{"formula": "Tl3AsSe3", "sg": "R3m", "xc": "r²SCAN+rVV10", "4p-projected electron count per Se site in the occupied bands": 4.4, "band center ε_4p − E_VBM of occupied Se states [eV]": -2.13}
{"formula": "Sr₂TeO₅", "sg": "Cmcm", "xc": "r2SCAN meta-GGA", "5s-projected electron count per Te site in the occupied bands": 0.7, "band center ε_5s − E_VBM of occupied Te states [eV]": -8.92, "5p-projected electron count per Te site in the occupied bands": 1.3, "band center ε_5p − E_VBM of occupied Te states [eV]": -4.73, "2p-projected electron count per O site in the occupied bands": 5.1, "band center ε_2p − E_VBM of occupied O states [eV]": -1.78}
{"formula": "Fr₂TlEuF₆", "sg": "Fm3̄m", "xc": "r2SCAN meta-GGA", "6s-projected electron count per Tl site in the occupied bands": 1.8, "band center ε_6s − E_VBM of occupied Tl states [eV]": -2.42, "6p-projected electron count per Tl site in the occupied bands": 0.5, "band center ε_6p − E_VBM of occupied Tl states [eV]": -4.03, "5d-projected electron count per Eu site in the occupied bands": 1.1, "band center ε_5d − E_VBM of occupied Eu states [eV]": -3.75}
{"formula": "MnSbTe", "sg": "P2₁/c", "xc": "r²SCAN+rVV10", "3d-projected electron count per Mn site in the occupied bands": 5.4, "mean energy of the filled manganese 3d states measured from the Fermi level [eV]": -3.73, "5s-projected electron count per Sb site in the occupied bands": 1.8, "mean energy of the filled antimony 5s states measured from the Fermi level [eV]": -9.35, "5p-projected electron count per Sb site in the occupied bands": 3.5, "mean energy of the filled antimony 5p states measured from the Fermi level [eV]": -3.03}